First-principles data

Task: estimate the DFT-LDA result for Mg substituting for Cu in CuSbF6 [P-31c] (1 in 6).
Answer: electronic DOS in a window of about ±0.4 eV centered on the Fermi energy 0.155 states/eV per atom

Q: What does r2SCAN+rVV10 give for the neutral point defect Fe$_{Ni}$ in trigonal FeNi$_{2}$ [P$\bar{3}$m1, No. 164] (27-atom cell, Fe-rich) (remark: doubtful: it includes the strain energy of another functional's geometry)?
A: The formation enthalpy is -0.1 eV.

Task: estimate the r²SCAN result for the neutral point defect v$_{V}$ in tetragonal Ti$_{3}$VC$_{2}$N$_{2}$ [P4/mmm, No. 123] (32-atom cell, from the pure elements).
Answer: formation enthalpy 4.6 eV

Q: What does HSE give for the neutral point defect O$_{i}$ in tetragonal CsPb$_{2}$F$_{5}$ [I4/mmm, No. 139] (32-atom cell)?
A: The largest displacement of a host atom is 1.511 Å.

Task: estimate the r²SCAN result for the point defect Mo$_{Nb}$ (site 4 of 4) in monoclinic Ta$_{2}$Nb$_{4}$C$_{3}$ [Cm, No. 8] (1 in 12).
Answer: energy of substitution 0.7 eV

Task: estimate the rVV10 result for rhombohedral SnHgSe$_{2}$ [R3m, No. 160].
Answer: lowest optical-branch frequency at the BZ center (negative for an imaginary mode) 20.79 cm-1

Task: estimate the optB88-vdW result for the neutral point defect In$_{Se}$ (site 1 of 3) in orthorhombic In$_{4}$Se$_{3}$S [Imm2, No. 44] (32-atom cell, from the pure elements) (remark: doubtful: it includes the strain energy of another functional's geometry).
Answer: formation enthalpy 2.2 eV

Task: estimate the HSE result for N substituting for O (site 2 of 6) in SrLa3Ti4O12 [Pmm2] (1 in 24).
Answer: electronic DOS in a window of about ±0.4 eV centered on the Fermi energy 0.261 states/eV per atom